First-principles data

compound; space group; case; method; remark; result
gas-phase abstraction Ru(CH3)Cp(CO)2 + O → Ru(CH2)Cp(CO)2 + OH; -; -; ωB97M-V//ωB97X-D3(BJ); "this method missed its lab check on activation energies; one step's saddle wasn't found in DFT"; H(TS) − H(separated reactants) at 298 K for triplet step 1 of 2 -6.5 kJ/mol
amorphous 2:1:3 indium-gallium-zinc oxide; -; O atom (bonded to 1 In and 2 Zn at 1.85 to 2.06 Å), defect-free, quenched sample 6; r2SCAN; "such values missed their lab check; a learned potential made the glass"; "¹⁷O quadrupolar coupling constant C_Q 5.10 MHz; η_Q 0.52"
SiH4* → SiH3* + H* on CsCl-type RuSi(110), Ru/Si termination, 2.1 C(CH2)3 per nm² precoverage; -; 0.97 nm² cell, tmm: trimethylenemethane; harmonic transition-state theory on optB88-vdW//rev-vdW-DF2; the same calculation in rev-vdW-DF2 missed its lab check on clean surfaces' barriers; "log10(k_rev/s⁻¹) at 300 °C, per site at unit coverages 9.4; common logarithm of the reaction probability per surface collision from the gas phase at 300 °C, layer blocking not included 0.0"
SiO2(101) (α-cristobalite, 4.9 single silanols/nm²); -; loss peak (mostly the antisymmetric deformation of CH3 bonded to Si) in the infrared difference spectrum (after less before, reacting groups only, field normal to the surface, 20 cm-1 line width) of the step O-SiMe3* + GaMe3 → O-GaMe2* + SiMe4 (earlier: SiMe3(NMe2) binds at O-H and loses NMe2 as HNMe2), 1.6 nm² cell; r2SCAN+rVV10; "not checked against measurements; the product may have lower forms"; IR band strength lost per cell, taken as that of one line with the same peak amplitude 6.1 km/mol
polar orthorhombic hafnia; Pca21, orthorhombic; Si–C defect pair (Si_Hf–C_O), charge +1, spin 1/2, on the O site with 4 Hf at a mean 2.18 Å, about C1 symmetry, nucleus: Hf with 6 O at 1.99 to 2.28 Å and 1 C at 2.35 Å, 2.35 Å from the atom with the most spin; r2SCAN on HSE06 geometries; the electron may be partly the host's own; local spin population from Voronoi analysis -0.004 electrons
amorphous ternary oxide containing gallium and zinc in a mole ratio of 1 to 2; -; "O atom (neighbours Ga at 1.84 Å (which has 4 O), Zn at 1.89 Å (4 O), Ga at 1.90 Å (4 O); 2.04 Å from the defect) at an O vacancy (charge +2; the missing O was bonded to 1 Ga and 2 Zn; nearest metals Zn at 1.9 Å, Ga at 2.2 Å, Zn at 2.6 Å, Ga at 3.2 Å and Ga at 3.9 Å)"; LAK on r2SCAN geometries; "such values missed their lab check; a learned potential made the glass; includes a lasting rearrangement of the glass"; "¹⁷O quadrupolar coupling constant C_Q 5.43 MHz; η_Q 0.81"
amorphous Ga-Zn oxide (Ga:Zn = 5:1); -; "Ga atom (bonded to 4 O and 1 H; to 4 O without the defect; 1.76 Å from the defect) at an O vacancy with one H 2.2 Å away (charge -1; as H on metal; the missing O was bonded to 2 Ga and 1 Zn; the metals nearest to the vacant site are Ga at 1.4 Å, Ga at 1.6 Å, Zn at 2.4 Å, Ga at 2.7 Å and Zn at 3.1 Å)"; LAK on r2SCAN geometries; "such values missed their lab check; a learned potential made the glass; metals trap two of the electrons"; gallium-71 quadrupolar coupling C_Q 24.6 MHz
Ge(001)-2×1 without spectator adsorbates; -; band of the Ge-H stretch of GeH bonded to three Ge (one mode per cell) at the reacting site before the step I* + H* → HI(g) (at facing atoms of two dimer rows (Ge-I and Ge-H)), 2.6 nm² cell; r2SCAN+rVV10; not checked against measurements; I_IR per cell (E ⊥ surface) 14 km/mol
bare (110)-oriented Mo; -; band of the C-H stretch of CH3 bonded to three Mo (one mode per cell) at the reacting site after the step AlMe2(OiPr) → AlMe(OiPr)* + Me*, 1.1 nm² cell; r2SCAN+rVV10; the product may have lower forms; "average bond length for the stretching mode 1.111 Å; interatomic force constant along the bond axis, from the Cartesian Hessian 26.2 eV/Å²"
amorphous CaMgSi2O6; -; reaction Ca-O + H2 → Ca-H + H-O of one molecule with one Ca-O bond, at one 2.33 Å bond picked as typical, with the attacked Ca bonded to 8 O, and the leaving O to 1 Si, 1 Mg and 2 Ca at angles of 84°, 91° and 140° to the bond; rev-vdW-DF2 on r2SCAN+rVV10 geometries; "not checked against measurements; a learned potential made the glass; the search is unsure in glasses with a metal"; encounter complex energy relative to the infinitely separated molecule and glass 0.60 eV
Ru(0001), with a quarter layer of O in hcp hollows (2×2); -; "surface O atom (bonded to 3 Ru, and to W of the adsorbate; 0.1 Å above the adsorbate-free surface's top heavy atom) beside intact adsorbed WCl5, coverage 0.99 per nm²"; r2SCAN on r2SCAN+rVV10 geometries; -; "ground-state QTAIM charge of O -0.99 e; final-state partial charge on O from Bader analysis, including the charge of the core hole -0.71 e"
interstitial F at the coincidence interface of Pnma NiSi(010) with Ta-terminated WC-type TaN(0001); -; one solute atom per 1.42 nm², matched at 5:19 surface cells, rotated by 7.4°, TaN strained by 3.5% and -3%; r2SCAN; "this method missed its lab check; an idealized interface, with no sites tried inside the TaN; the host has moments that may be an artifact; the conductor would break within itself first"; "effect of solute on work of separation, per solute atom, Rice-Wang (positive = cohesion-enhancing, negative = embrittling), TaN-side fracture surface carrying the solute -3.21 eV; change in Griffith work of interfacial separation due to the solute, per unit area, solute on the TaN free surface after cleavage -0.36 J m-2"
reaction CF3C(O)2CHC(CF3)O* → hfac* + O* on Ir(100); -; hfac: hexafluoroacetylacetonate; rev-vdW-DF2; not checked against measurements; reaction energy for separately adsorbed reactants and products -0.60 eV
bare (111)-oriented Rh; -; band of the antisymmetric C-H stretch of CH3 bonded to two Rh (one mode per cell) at the reacting site before the step Me* + H* → CH4 (earlier: CH4 dissociates at a bond to H), 1.0 nm² cell; rev-vdW-DF2; not checked against measurements; I_IR per cell (E ⊥ surface) 0.0 km/mol
a-ZrSiO4; -; one H2 molecule, at one cell's bottleneck, in a ring of 5 Zr, 2 Si and 7 O atoms, centred 1.37 Å from the nearest atom of the undisturbed glass, closest contact H to O 1.92 Å; r2SCAN+rVV10; "not checked against measurements; a learned potential made the glass; bonds of the glass change"; "E_a for permeation (highest transition state on the easiest route through the glass vs. the free gas) 0.93 eV; activation energy for diffusion, from the most stable site to the top of the easiest path through the glass 1.07 eV; ΔZPE (permeation barrier) 0.19 eV"
clean AlN(10-10) surface; -; ordered monolayer of the thiol C11H25NS (R-SH → RS* + H*, R = 11-aminoundecyl, H* on a surface anion), 3.24 molecules per nm², 1 per cell; rev-vdW-DF2; -; "n(gauche) for the tail bonds 0 per cell; average number of bonds formed with the substrate 2 per molecule; average adsorbate–substrate bond length d(S–Al) 2.49 Å"